DFT results

When Sc2Ni9Al (P4/mmm, No. 123) is calculated with DFT (r2SCAN), the bulk modulus B0 is 173 GPa.

When In2TeSe2 (C2/m, No. 12) is calculated with r2SCAN+rVV10, the bulk modulus B0 is 26 GPa.

We ran DFT (r2SCAN) on RuSbTe (P21, No. 4) and found that its bulk modulus B0 is 116 GPa.

We ran DFT (r2SCAN) on La2MgO4 (I4/mmm, No. 139) and found that its bulk modulus B0 is 149 GPa.